{"compound": "SiH3(NMe2) adsorbed on 4H-SiC(0001), with one H on each top Si atom", "system": "not dissociated, surface concentration 1.02E14 cm-2", "method": "r²SCAN+rVV10", "net Bader charge on the adsorbate [e]": -0.01, "vacuum level shift on adsorption [eV]": -0.11}
{"compound": "atomic Al adsorbed on Al/Sc-terminated Al3Sc(111) precovered with 16.4 Al per nm²", "system": "supercell area of 1.16 nm²", "method": "rev-vdW-DF2", "remark": "the surface itself rearranges; the layer rearranges into a lower form than its reference; an adsorbed state may be short-lived", "net Bader charge on the adsorbate [e]": 0.18, "work function change on adsorption [eV]": 0.06, "highest harmonic wavenumber of the adsorbate [cm-1]": 186}
{"compound": "Ta(CO)₄/TaSi₂(10-12) (Si-terminated)", "method": "rev-vdW-DF2", "remark": "the surface itself rearranges", "net Bader charge on the adsorbate [e]": -1.41, "work function change on adsorption (one adsorbate per 1.53 nm²) [eV]": 0.13, "highest harmonic wavenumber of the adsorbate [cm-1]": 1988}
{"compound": "cyclo[CH2CH2CH2CH2CH] adsorbed on Al-terminated RuAl(100)", "method": "rev-vdW-DF2", "net Bader charge on the adsorbate [e]": -0.84, "work function change on adsorption (one adsorbate per 1.07 nm²) [eV]": 0.07, "highest harmonic wavenumber of the adsorbate [cm-1]": 2989}
{"compound": "Rh(CH2CHCHCH2)Cp adsorbed on Rh(211) precovered with 11.2 H per nm²", "system": "supercell area of 1.78 nm²", "method": "rev-vdW-DF2", "net Bader charge on the adsorbate [e]": -0.02, "work function change on adsorption [eV]": -1.07, "highest harmonic wavenumber of the adsorbate [cm-1]": 3131}
{"compound": "CH₂N(CH₂)NH₂/Ir(111) adsorption system", "method": "rev-vdW-DF2", "net Bader charge on the adsorbate [e]": 0.05, "work function change on adsorption (one adsorbate per 1.03 nm²) [eV]": -1.10, "highest harmonic wavenumber of the adsorbate [cm-1]": 3382}
{"compound": "MoCp2 adsorbed on Mo(110)", "method": "rev-vdW-DF2", "net Bader charge on the adsorbate [e]": -1.13, "work function change on adsorption (one adsorbate per 1.75 nm²) [eV]": -0.83, "highest harmonic wavenumber of the adsorbate [cm-1]": 3145}
{"compound": "SiH3(NMe2) adsorbed on bare TiN(100)", "system": "not dissociated, surface concentration 0.86E14 cm-2", "method": "r²SCAN+rVV10", "net Bader charge on the adsorbate [e]": 0.10, "work function change on adsorption [eV]": -0.04}